| compound | symmetry | method | remark | formation energy per atom [eV per atom] |
|---|---|---|---|---|
| HfNbS6Sr2 | P4/mmm | r2SCAN+rVV10 | doubtful: it includes the strain energy of another functional's geometry | -1.81 |